WRu3 [Pm-3m], (110) surface, ending in half a plane of Ru over WRu by r2SCAN → surface relaxation Δz of the outer Ru atoms (relative to the slab center, outward positive) -0.16 angstrom